DFT results

crystal; symmetry; case; theory; remark; result
CrRu2; C2/m; (100) surface, 18.5 Å film; r²SCAN; -; density of states within about 0.2 eV of the Fermi level 1.003 states/eV per atom
Ta₄WMn₅; #123; -; r²SCAN; -; density of states within about 0.2 eV of the Fermi level 0.331 states/eV per atom
Y₃AsS₂; #164; (101̄0)-oriented surface, 13.6 Å film; vdW-DF2; -; density of states within about 0.2 eV of the Fermi level 0.460 states/eV per atom
L12 TiPt₃; #221; (311)-oriented surface, 3.5 Å film; r2SCAN+SOC; -; density of states within about 0.2 eV of the Fermi level 0.841 states/eV per atom
IrRh₂Zn; #119; (100)-oriented surface, 7.6 Å film; r2SCAN+SOC; -; density of states within about 0.2 eV of the Fermi level 0.942 states/eV per atom
CaPdGe; #14; (010)-oriented surface, 8.6 Å film; HSE06; -; density of states within about 0.2 eV of the Fermi level 0.395 states/eV per atom
ordered W₀.₁Mo₀.₉; #123; (110)-oriented surface, 8.9 Å film; HSE06; doubtful; density of states within about 0.2 eV of the Fermi level 0.660 states/eV per atom
LaYAsSb; R3m; -; r2SCAN+SOC; -; density of states within about 0.2 eV of the Fermi level 0.101 states/eV per atom
TaSiP; -; (100) film, about 8 Å thick (on the ordered crystal's own axes), with Nb for the outermost Ta; HSE06; -; density of states within about 0.2 eV of the Fermi level 0.281 states/eV per atom
NiAs-type IrSn; -; -; r2SCAN+rVV10; -; "density of states within about 0.2 eV of the Fermi level 0.370 states/eV per atom; mean Fermi velocity 8.451 10⁵ m/s"
RhCuSe4; P2/m; -; r²SCAN; -; density of states within about 0.2 eV of the Fermi level 0.150 states/eV per atom
ZrAsS; #71; (100)-oriented surface, 7.2 Å film; HSE06; -; density of states within about 0.2 eV of the Fermi level 0.179 states/eV per atom
Y3Ru2Au; P4/mmm; (110) surface, 9.6 Å film; HSE06; -; density of states within about 0.2 eV of the Fermi level 0.605 states/eV per atom
CuIn₂Sn₂; #15; (010)-oriented surface, 11.5 Å film; PBEsol; doubtful; density of states within about 0.2 eV of the Fermi level 0.341 states/eV per atom
Ti₅Rh₄Pt; #123; -; HISS; -; density of states within about 0.2 eV of the Fermi level 0.633 states/eV per atom
V₅MoFe₄; #123; (110)-oriented surface, 8.2 Å film; PBEsol; -; "density of states within about 0.2 eV of the Fermi level 0.972 states/eV per atom; largest spin moment on one atom 0.000 μB"